Calculated properties

- InGaAsSb (Pmm2), -1.5% biaxial strain in the (010) plane: PBEsol V/N 28 Å3/atom